Ta_Si in ScSi(010) (Sc-terminated, site depth 0.4 Å), axis convention c < a < b by rev-vdW-DF2 -> height of Ta above the clean surface's top atoms 0.03 Å, displacement of Ta from the lattice site 0.42 Å, distance from Ta to the nearest Si 2.64 Å, distance from Ta to the nearest Sc 2.75 Å, Bader charge of Ta -0.78 e, largest displacement of a host atom 0.15 Å